Simulation summary

PBEsol run on orthorhombic MoTiN2 (No. 44) finished: volume = 9.6 Å³/atom